Computed values

HSE06 hybrid DFT run on V_O filled by one H in amorphous In-Si-O, In:Si = 14:1, mean over sites (remark: a learned potential made the glass; not checked against measurements; only 6 of 12 sites gave a value) finished: reaction energy per H for filling the vacancy from H2 gas (negative = favorable), charge state 0 when empty and +1 when filled, Fermi level at the CBM = -0.57 eV
LAK + Landauer transport run on Si at the Σ5 (001) twist grain boundary in fcc Cu, substituting for Cu, 3.13 solute atoms per nm² (remark: the same calculation in r2SCAN missed its lab check on pure metals' clean boundaries; the solute changed the boundary's structure; may not be converged) finished: Δγ_GB (specific resistance change from the clean GB) = 0.161 fΩ m², AR = 0.318 fΩ m², mean reflection coefficient for electrons = 26.0 %, Landauer conductance divided by cross-sectional area = 0.8173 ×10¹⁵ S/m²